At the r2SCAN+rVV10 level, F atom adsorbed on the clean Cu(110) surface (coverage 0.93 per nm²) shows a shortest bond from adsorbate F to surface Cu of 1.93 Å. According to r2SCAN on r2SCAN+rVV10 geometries, a surface Mo atom (bonded to 2 O and 10 Mo, and to O and C of the adsorbate; 0.9 Å below the adsorbate-free surface's top heavy atom) beside intact adsorbed CO2 on O(2×1)/Mo(110) with threefold-hollow adsorption at θ_O = 0.5 (coverage 0.89 per nm²) has a Bader charge of Mo (ground state) of 0.87 e and a Bader charge of Mo (with the core hole, counting its charge) of 0.41 e.